DFT results

Formula  Case  Method  Remark  Net spin on all the O atoms [electrons]  Net spin on all the Si atoms [electrons]
alpha-quartz silicon dioxide  vacancy on the O sublattice (V(O)), charge -1, spin 1/2, about C1 symmetry  r2SCAN on HSE06 geometries  a lower, rearranged state exists  0.32  0.68